Computed values

Task: estimate the GAM result for NaCuAl2O4 (R-3m) (2 + 2 superlattice).
Answer: formation energy from the elements -1.71 eV per atom